Formula; Space group; Functional; Result
AcSbTe; P4/nmm; r2SCAN meta-GGA; cell volume per atom 34 Å^3/atom
TiNiPr₂O₆; P2₁/c; r2SCAN meta-GGA; "mass per unit volume 6.71 g/cm³; ΔE vs. competing phases -32 meV atom⁻¹"
AlGaLi₂O₄; R3m; r2SCAN meta-GGA; cell volume per atom 8 Å^3/atom
K₃Nb₃O₁₂B₂; P31m; GGA-PBE; "mass per unit volume 3.70 g/cm³; ΔE vs. competing phases -14 meV atom⁻¹; cohesive energy (E_coh) 6.21 eV per atom"